Computed values

Formula, Space group, System, Method, Remark, Result
Si-F cleavage by H2O(l) in SiH3-F, -, "3 further explicit waters, in pure water, associative path", LC-ωPBE-D3(BJ)/SMD//B3LYP-D4, this method missed its lab check, "Gibbs energy barrier at 25 °C (largest rise from the reactants or any minimum reached first) 59.4 kJ/mol; log10 of the Eyring rate per bond in s⁻¹ (25 °C, in pure water) 2.4"
Ru, P6_3/mmc, "mode I cleavage on (10-10), cut between atomic planes 1.56 Å apart", r²SCAN, r2SCAN probably overstates the clean faces' magnetism, "largest atomic magnetic moment (at a rigid opening of 1.9 Å) 0.34 μB; largest atomic magnetic moment (at a rigid opening of 2.6 Å) 0.44 μB; largest atomic magnetic moment (at a rigid opening of 3.6 Å) 0.48 μB; largest atomic magnetic moment (rigidly separated, far apart) 0.50 μB"
amorphous HfO2 with 6.7 OH per nm², -, "surface O atom (bonded to H and Hf, and to Mo of the adsorbate; accepting an H bond from O; 1.8 Å below the adsorbate-free surface's top heavy atom) beside the adsorbed product of the step O-H* + MoO2Cl2 → O-MoO2Cl* + HCl, coverage 0.84 per nm²", r2SCAN+rVV10, "one small patch, and a learned potential made the glass; the product may have lower forms", bond length O-H 0.97 Å; bond length O-Hf 2.21 Å; bond length O-Mo (to the adsorbate) 2.12 Å; hydrogen-bond length from H to its acceptor (accepted from O) 2.18 Å
H–Si(100)(2×1) with one Si–H bond per dimer atom, -, "N atom (in N2, which has no bond to the surface; bonded to N; one of 2 alike) of reacted N2O (split into N2 (with no bond to the surface) and O (on Si)), coverage 0.85 per nm²", r2SCAN on r2SCAN+rVV10 geometries, other products may be lower, Bader charge of N (ground state) -0.18 e
"initially bare bixbyite In2O3(111), after adsorbing 13.5 H per nm²", -, 1.78 nm² cell, r2SCAN+rVV10, "a rebuilt layer, which a real surface needn't reach; electrons probably enter the slab's conduction band, so it's sensitive to the cell and method", mean Bader charge (added H bonded to 1 O) 0.58 e; mean H-O bond length (added H bonded to 1 O) 0.970 Å
(0001) face of beta-Si3N4 carrying 6.0 NH2 and 6.0 NH groups per square nanometer, -, "etch step (*N)2(*NH)TiF + HF(g) + H2O(g) → (*N)2TiF2···*NH2 + H2O(g) (HF adding across the Ti-N back bond (to *NH), with H2O as the proton's relay; Ti in place of the reacting Si atom), 1.50 nm² cell", r2SCAN+rVV10, -, zero-point correction to the activation barrier (from the adsorbed state) -0.09 eV; zero-point correction to the transition-state energy (relative to the separated reactants) 0.10 eV; zero-point correction to the co-adsorption energy of both molecules before reaction 0.19 eV; zero-point correction to the reaction energy (from the separated reactants to the separated products) 0.15 eV
F-43m 3C-SiC with In impurities filling 3.12% of the C sites (N_In = 1.5×10²¹ cm⁻³), -, "periodic array of neutral dopants, at the undoped r2SCAN lattice, no spin-orbit coupling", LAK on r2SCAN geometries, not checked against measurements, magnetic moment per dopant 1 μB; magnetic moment on In 0.31 μB; magnetic moment on In's neighbors 0.18 μB
vapor-phase Bi(SH)3 splitting into neutral Bi(SH)2 and SH fragments, -, -, B2GP-PLYP-D3(BJ)//ωB97X-D3(BJ), not checked against measurements, bond dissociation energy at 0 K 2.31 eV
amorphous Si2N2O, -, "reaction Si-N + HF → Si-F + H-N of one molecule with one Si-N bond, mean over 3 typical bonds", PBE0-D3(BJ) on r2SCAN+rVV10 geometries, the same calculation in r2SCAN+rVV10 missed its lab check on reaction energies; a learned potential made the glass; many such bonds gave no path; at some sites the attacked bond doesn't fully break, "reaction energy (from the free gas and the empty glass, negative if favourable) 0.28 eV"
cubic InAs, F-43m, copper at the indium position, HSE, a further charge may be stable; this method missed its lab check, highest stable charge 0.00 e; lowest stable charge -1 e
antiphase boundary on (0 0 1) with displacement vector 1/2[1 -1 0] in L12 Al3Sc, -, -, r²SCAN, -, excess volume per area 0.34 Å; shortest Al-Al distance 2.88 Å; shortest Al-Sc distance 2.87 Å; shortest Sc-Sc distance 4.07 Å
amorphous In-Ga-Zn oxide (In:Ga:Zn = 1:3:2), -, "O atom (bonded to 1 In, 1 Ga and 1 Zn; 3.66 Å from the defect) at interstitial H (charge +1; as a hydroxyl; nearest metals Ga at 2.4 Å, Zn at 2.5 Å, Ga at 2.9 Å, In at 3.0 Å and In at 3.0 Å)", HSE06 on r2SCAN geometries, such values missed their lab check; a learned potential made the glass, quadrupole coupling C_Q of ¹⁷O 5.43 MHz
the gas-phase dissociation AlH2(vinyl) → AlH(vinyl) + H, -, -, PBE0-D3(BJ)//ωB97X-D3(BJ), not checked against measurements, bond dissociation energy at 0 K 3.41 eV
"aqueous conversion of [Fe(CH5N)(H2O)5]³⁺ (octahedral, sextet, ligand bound by 1 amine N) to [Fe(CH5N)(H2O)6]³⁺ (pentagonal bipyramidal, sextet, ligand bound by 1 amine N)", -, "balanced by liquid water; ligand, in any protonation state: methylamine", ωB97M-V/SMD//B3LYP-D4 with no outer waters, not checked against measurements, standard Gibbs energy change at 25 °C 39.1 kJ/mol
gaseous Si2Cl6⁺, -, "doublet, cation of: hexachlorodisilane (HCDS)", ωB97X-D3(BJ), -, Si-Si distance 2.616 Å; Si-Cl distance (center to ligand) 1.980 Å; Cl-Si-Cl angle (at the central atom) 116 degrees; Cl-Si-Si angle (at the central atom) 101 degrees
low-density non-crystalline InGaZnO4 (mass density 5.53 g/cm³), -, "O atom (bonded to 2 In and 1 Zn; 1.69 Å from the defect) at an O vacancy (charge +2; the missing O was bonded to 3 In and 1 Zn; nearest metals In at 2.2 Å, In at 2.4 Å, In at 2.8 Å, In at 3.3 Å and Zn at 3.5 Å)", r²SCAN, such values missed their lab check; a learned potential made the glass; includes a lasting rearrangement of the glass, quadrupole coupling C_Q of ¹⁷O 5.26 MHz; field-gradient asymmetry η 0.74
niobium at the Σ9 (114)[1-10] symmetric tilt grain boundary in bcc molybdenum, -, one solute atom per 0.84 nm², RPBE, only its sign in r2SCAN was checked against measurements, Rice-Wang change in the work of separation per solute atom (negative if embrittling) (solute at its most stable site on either fracture surface) 0.38 eV
a-SiO2 (4.1 OH/nm²), -, "Cl atom (bonded to In; one of 2 alike) of intact adsorbed InCl3, coverage 0.69 per nm²", HSE06 ΔSCF on r2SCAN+rVV10 geometries, "not checked against measurements; one small patch, and a learned potential made the glass; the surface is metastable, as it has a lower form", core-level Cl 2p3/2 binding-energy shift (relative to Cl bonded to In in gaseous InCl3) -1.25 eV
bare α-Al2O3(0001), -, "reaction Al* + TaCl5(g) → [1 Ta in Al's place, with 2 Cl adsorbed]* + AlCl3(g) at a top Al atom (originally bonded to 3 O), 1.37 nm² cell", HSE06-D3(BJ)//r2SCAN+rVV10, not checked against measurements, reaction energy of the conversion -2.30 eV
InGaZnO4 (R3m) with Tl on 6.25% of the In sites (7.7×10²⁰ cm⁻³), -, "crystal with Ga and Zn in separate layers, periodic array of neutral dopants, at the undoped r2SCAN lattice", r²SCAN, not checked against measurements, mean linear lattice strain if the cell were freed 0.097 %; lattice strain along c if the cell were freed 0.035 %; lattice strain perpendicular to c if the cell were freed 0.128 %; linear lattice strain per dopant density 1.26 Å³; calculated change in the band gap from the dopants' lattice strain alone -0.010 eV
clean W(110) surface, -, "S atom (in C6H13S; bonded to C, and to 3 W of the surface) of reacted HexSH (split into C6H13S (on W) and H (on W)), coverage 0.88 per nm²", r2SCAN ΔSCF on r2SCAN+rVV10 geometries, "its lab check passed, but had no case like this; other products may be lower", "core-level S 2p3/2 binding energy (from the Fermi level, calibrated to one measured line) 162.92 eV"
an α-In2Se3-type monolayer of Ga2S3, -, "at +2% biaxial strain, relaxed from a polar start, fourfold metal below and sixfold above", HSE06 on r2SCAN+rVV10 geometries, not checked against measurements, out-of-plane 2D polarization (positive upward) -14.16 pC/m; electrostatic potential step (vacuum above minus below) -1.599 V
near-interface Si dangling bond with three O back-bonds at SiO2/Si(110), -, "4.3 Å into the amorphous SiO2 from interface 2, total charge 0, reaction: Si• + H2 → Si-H + H", RPBE, one path at one site in one model; the reactants have a lower arrangement; no saddle lies above both ends; the same calculation in HSE06 missed its lab check, forward barrier 0.28 eV
gaseous Ir(C5Me5)(C2H4)2⁺, -, "doublet, cation of: bis(ethylene)(pentamethylcyclopentadienyl)iridium", ωB97X-D3(BJ), -, zero-point energy 9.115 eV